Calculated properties

r2SCAN+rVV10 gives CaF₂ (111) deposited on LaBr₃ (10-10) a work of separation of 0.135 J/m², a shortest distance across of 2.92 Å and an interface dipole of 0.0968 eV.
r2SCAN+rVV10 gives Zr (0001) deposited on Ca₂SnO₄ (010) (remark: this method failed a lab check: work of separation) a work of separation of 4.58 J/m².
r2SCAN+rVV10 with HSE06 band edges gives AlGaN₂ (100) [wurtzite (11-20)] covered by LuRh₂ (100) (remark: this method failed a lab check: a barrier's change between two metals on one substrate) an electron barrier of 2.36 eV and a hole barrier of 2.03 eV.
r2SCAN+rVV10 predicts that an Ir (111) coating on SnO₂ (110) has a spacing of 1.86 Å.
r2SCAN with HSE06 band edges gives the Ho–AlSb (001) interface (remark: this method failed a lab check: a barrier's change between two contacts on one III–V crystal; this method failed a lab check: a barrier's change between two nitrides or other such compounds on Si or Ge; 4f levels left out) an electron barrier of 0.599 eV and a hole barrier of 0.973 eV.
r2SCAN+rVV10 gives a vertical HfS₂/PtS₂ heterostructure of monolayers a binding energy of 14.4 meV/Å², a spacing of 3.30 Å and an interface dipole of 0.0143 eV.
r2SCAN gives tetragonal PtPd₃Ca₄ (P4/mmm) a formation energy of -0.73 eV per atom.
r2SCAN with HSE06 band edges predicts that the Lu–InAlAs₂ (001) interface (remark: this method failed a lab check: a barrier's change between two contacts on one III–V crystal; this method failed a lab check: a barrier's change between two nitrides or other such compounds on Si or Ge) has an electron barrier of -0.0125 eV and a hole barrier of 1.37 eV.
r2SCAN+rVV10 gives Mo (100) deposited on CrO₂ (100) a work of separation of 3.75 J/m², a shortest distance across of 1.88 Å and a contact potential of -2.39 eV.
r2SCAN+rVV10 predicts that cubic CdSe (110) deposited on SiB₃ (010) has a work of separation of 1.74 J/m², a shortest distance across of 2.06 Å and an interface dipole of -0.876 eV.
r2SCAN+rVV10 gives CdCl₂ (0001) deposited on CuGaSe₂ (101) a work of separation of 0.166 J/m², a shortest distance across of 3.40 Å and an interface dipole of -0.0213 eV.
r2SCAN+rVV10 predicts that Co₂FeAl (110) deposited on CaTiO₃ (001) (remark: this method failed a lab check: work of separation) has a work of separation of 1.12 J/m².
r2SCAN+rVV10 with HSE06 band edges gives MgI₂ (0001)/La₂O₂Se (0001) a valence offset (film less substrate) of -2.07 eV and a conduction offset (film less substrate) of -1.20 eV.
r2SCAN+rVV10 with HSE06 band edges predicts that SrF₂ (111)/InP (111)B, lattice match 2 has a valence offset (film less substrate) of -5.24 eV and a conduction offset (film less substrate) of 2.44 eV. As measured, the interface of SrF2 with InP has a valence band offset of 6.4 eV (in size, (001) face, photoemission) and a conduction band offset of 3.46 eV (in size, (001) face, photoemission).
r2SCAN+rVV10 gives I4/mmm In(101) on Pm-3m KZnF3(100) (remark: this method failed a lab check: work of separation) a work of separation of 0.533 J/m².
r2SCAN+rVV10 gives YGe₃ (010) deposited on cubic ZnS (110) (remark: this method failed a lab check: work of separation) a work of separation of 1.35 J/m².
r2SCAN+rVV10 with HSE06 band edges predicts that MgO (100) covered by Ni₃P (110) (remark: this method failed a lab check: a barrier's change between two metals on one substrate) has an electron barrier of 3.02 eV and a hole barrier of 3.68 eV.
r2SCAN+rVV10 gives InSe monolayer on a Sb (01-12) electrode a unrelaxed work of separation of 0.283 J/m², a spacing of 3.41 Å, a work function of the contact of 4.24 eV and a change of vacuum level on adding the sheet of 0.140 eV.
r2SCAN predicts that Mg₃Sr/a-HfSiO₄ (remark: a learned potential made the glass) has a work function of the parted electrode of 2.70 eV.
PBEsol gives HfRuRh2In2 (P4mm) a magnetic moment of 0.00 μB per atom.
r2SCAN+rVV10 with HSE06 band edges gives P63/mmc Co(10-11) on P63/m Si3N4(10-10) (remark: this method failed a lab check: a barrier's change between two metals on one substrate) an electron barrier of 3.60 eV and a hole barrier of 2.19 eV.
r2SCAN+rVV10 predicts that Fe (110) deposited on CaZrO₃ (001), lattice match 2 (remark: this method failed a lab check: work of separation) has a work of separation of 1.69 J/m².
HSE06 predicts that monoclinic Cd₂GeON₂ (Cc) has a computed band gap of 1.44 eV.
r2SCAN+rVV10 gives Ir₂P (100) deposited on Fe₃Si (100), lattice match 2 a work of separation of 6.68 J/m², a shortest distance across of 2.52 Å and a contact potential of 0.820 eV.
r2SCAN gives tetragonal Ta₄CuNa₇Sb₄O₂₄ (P-4) a magnetic moment of 0.00 μB per atom.
r2SCAN predicts that La2Y2O5(O2) (P-3m1) has a formation energy of -3.34 eV per atom.
r2SCAN+rVV10 with HSE06 band edges predicts that InAs (110)/ZnTe (110) has a valence offset (film less substrate) of 0.150 eV and a conduction offset (film less substrate) of -1.59 eV.
r2SCAN+rVV10 with HSE06 band edges predicts that TiO₂ (101) (P4₂/mnm)/CaSb₂O₆ (10-11) has a valence offset (film less substrate) of 1.31 eV and a conduction offset (film less substrate) of -0.123 eV.
r2SCAN+rVV10 predicts that Cr(110) on YF3(010) (β-YF3 structure) has a spacing of 1.84 Å.
r2SCAN+rVV10 predicts that Pt (111) deposited on RbI (110), lattice match 4 (remark: this method failed a lab check: work of separation) has a work of separation of 0.704 J/m².
r2SCAN+rVV10 gives Im-3m Ta(110) on R3m GeTe(11-20) a shortest distance across of 2.54 Å and an interface dipole of 0.152 eV.
r2SCAN+rVV10 gives Ni₃S₂ (01-12) deposited on InN (11-20) (remark: this method failed a lab check: work of separation) a work of separation of 1.53 J/m².